First-principles data

Task: estimate the RPBE//r2SCAN+rVV10 result for O-covered InP(110) at a coverage of 12.2 O atoms/nm², starting from the clean surface (1.47 nm^2 surface supercell) (remark: a rebuilt layer, which a real surface needn't reach; r2SCAN+rVV10 missed its lab check on level shifts).
Answer: surface-modification-induced change in vacuum level relative to the electrostatic potential at the slab center 0.34 eV

Task: estimate the RPBE//r2SCAN+rVV10 result for initially bare wurtzite ZnO(10-10), after adsorbing 4.5 H per nm² (1.34 nm² cell).
Answer: surface-modification-induced change in vacuum level relative to the electrostatic potential at the slab center 0.35 eV

Q: What does HSE06//r2SCAN+rVV10 give for hydroxylated α-Al2O3(1-102), with 4.1 terminal OH and 4.1 bridging OH per nm², after adsorbing 6.6 HF per nm² (1.22 nm^2 surface supercell) (remark: a rebuilt layer, which a real surface needn't reach; the starting surface has a lower form)?
A: The surface-modification-induced change in vacuum level relative to the electrostatic potential at the slab center is 0.25 eV.

Task: estimate the rev-vdW-DF2//r2SCAN+rVV10 result for the (0001) surface of α-quartz SiO2 with 9.7 F per nm², then 4.2 HF per nm² adsorbed (1.44 nm^2 surface supercell) (remark: a rebuilt layer, which a real surface needn't reach).
Answer: surface-modification-induced change in vacuum level relative to the electrostatic potential at the slab center 0.06 eV

Q: What does HSE06//r2SCAN+rVV10 give for Si0.5Ge0.5(100)-2×1 with one H per dimer atom, post-adsorption of 3.3 HF/nm² (1.23 nm^2 surface supercell) (remark: a rebuilt layer, which a real surface needn't reach; one random arrangement of the alloy; r2SCAN+rVV10 missed its lab check on level shifts)?
A: The surface-modification-induced change in vacuum level relative to the electrostatic potential at the slab center is 0.54 eV.

Q: What does RPBE//r2SCAN+rVV10 give for initially bare tetragonal SrTiO3(001), TiO2-ended, after replacing 5.0 O per nm² by S (1.21 nm^2 surface supercell) (remark: a rebuilt layer, which a real surface needn't reach)?
A: The surface-modification-induced change in vacuum level relative to the electrostatic potential at the slab center is 0.88 eV.

Q: What does HSE06//r2SCAN+rVV10 give for 4H-SiC(000-1) with each top C singly capped by H, 9.2 H per nm² of which are replaced by Br (0.98 nm^2 surface supercell) (remark: a rebuilt layer, which a real surface needn't reach; on the hexagonally stacked one of this polytype's two terraces; r2SCAN+rVV10 missed its lab check on level shifts)?
A: The surface-modification-induced change in vacuum level relative to the electrostatic potential at the slab center is 2.44 eV.

Q: What does HSE06//r2SCAN+rVV10 give for the hydroxylated monoclinic ZrO2(001) surface bearing 7.5 bridging OH/nm², after 0.9 OH/nm² were substituted by Br (1.07 nm^2 surface supercell)?
A: The surface-modification-induced change in vacuum level relative to the electrostatic potential at the slab center is 0.40 eV.

Task: estimate the rev-vdW-DF2//r2SCAN+rVV10 result for GaN(0001), with OH on three in four of the top Ga atoms and H2O on the rest, after adsorbing 3.8 HF per nm² (1.05 nm² cell) (remark: a rebuilt layer, which a real surface needn't reach; the polar slab has an unscreened field; the starting surface has a lower form).
Answer: surface-modification-induced change in vacuum level relative to the electrostatic potential at the slab center 0.72 eV

Task: estimate the rev-vdW-DF2//r2SCAN+rVV10 result for mixed H/Br-terminated Ge(100)-(2×1), made from the one-H-per-dimer-atom surface by replacing 3.1 H per nm² with Br (1.28 nm^2 surface supercell) (remark: r2SCAN+rVV10 missed its lab check on level shifts).
Answer: surface-modification-induced change in vacuum level relative to the electrostatic potential at the slab center 0.86 eV

Q: What does HSE06//r2SCAN+rVV10 give for initially bare α-MoO3(010), after replacing 3.1 O per nm² by S (1.29 nm^2 surface supercell) (remark: the slab may be too thin)?
A: The surface-modification-induced change in vacuum level relative to the electrostatic potential at the slab center is -0.70 eV.

Q: What does HSE06//r2SCAN+rVV10 give for a rearranged form of bare β-Si3N4(0001), after adsorbing 5.3 Cl per nm² (1.50 nm² cell) (remark: a rebuilt layer, which a real surface needn't reach)?
A: The surface-modification-induced change in vacuum level relative to the electrostatic potential at the slab center is 0.44 eV.

Q: What does r2SCAN+rVV10 give for initially adsorbate-free bixbyite Y2O3(111) with 0.5 O per nm² swapped for S (1.94 nm^2 surface supercell)?
A: The surface-modification-induced change in vacuum level relative to the electrostatic potential at the slab center is 0.34 eV.

Q: What does RPBE//r2SCAN+rVV10 give for bare 2×1-reconstructed diamond(100), dimers symmetric, following chlorine adsorption to 15.8 × 10¹⁴ cm⁻² (1.01 nm^2 surface supercell) (remark: a rebuilt layer, which a real surface needn't reach; r2SCAN+rVV10 missed its lab check on level shifts; r2SCAN+rVV10's magnetism here may be an artefact)?
A: The surface-modification-induced change in vacuum level relative to the electrostatic potential at the slab center is 0.09 eV.

Task: estimate the HSE06//r2SCAN+rVV10 result for pristine rutile SnO2(110) after adsorption of 3.1 HBr/nm² (1.29 nm^2 surface supercell) (remark: sensitive to the slab's thickness).
Answer: surface-modification-induced change in vacuum level relative to the electrostatic potential at the slab center -0.14 eV

Task: estimate the rev-vdW-DF2//r2SCAN+rVV10 result for initially bare Si(111)-(2×2) adatom–rest-atom surface after adsorption of 2.0 HF per nm² (1.53 nm^2 surface supercell) (remark: a rebuilt layer, which a real surface needn't reach; r2SCAN+rVV10 missed its lab check on level shifts).
Answer: surface-modification-induced change in vacuum level relative to the electrostatic potential at the slab center 0.30 eV

Q: What does HSE06//r2SCAN+rVV10 give for pristine GaAs(110) after adsorption of 0.7 HBr/nm² (1.35 nm^2 surface supercell) (remark: r2SCAN+rVV10 missed its lab check on level shifts)?
A: The surface-modification-induced change in vacuum level relative to the electrostatic potential at the slab center is 0.26 eV.

Task: estimate the HSE06//r2SCAN+rVV10 result for a rearranged, otherwise clean β-Ga2O3(010) slab with HBr adsorbed at an areal density of 7.3 nm⁻² (1.37 nm^2 surface supercell) (remark: a rebuilt layer, which a real surface needn't reach).
Answer: surface-modification-induced change in vacuum level relative to the electrostatic potential at the slab center -0.01 eV

Task: estimate the RPBE//r2SCAN+rVV10 result for HF-covered hexagonal La2O3(0001) (1.7 HF per nm², starting from the bare surface) (1.20 nm^2 surface supercell) (remark: a rebuilt layer, which a real surface needn't reach).
Answer: surface-modification-induced change in vacuum level relative to the electrostatic potential at the slab center -0.07 eV

Task: estimate the RPBE//r2SCAN+rVV10 result for TiO2(001) (anatase, initially bare) after HF adsorption to a surface coverage of 0.8 per square nanometer (1.28 nm^2 surface supercell) (remark: a rebuilt layer, which a real surface needn't reach; the starting surface has a lower form).
Answer: surface-modification-induced change in vacuum level relative to the electrostatic potential at the slab center 0.49 eV